crystal, space group, functional, enthalpy of formation [eV atom⁻¹]
Cs-Na-Pt-Cu compound Cs₂Na₁₀Pt₁₃Cu₁₀, "C2/m, No. 12", GGA-PBEsol, -0.13